Simulation summary

According to PET-OMAD-S (machine-learned potential), Ge2Sn9C5 (R3m, #160) (remark: without LO-TO splitting) has a highest Γ-point phonon frequency of 705 cm⁻¹.